Simulation summary

Within DFT-r2SCAN, a (031)-oriented Ag2 Ga9 Sr3 surface (space group No. 71) is found to have a surface energy γ of 0.85 J/m^2.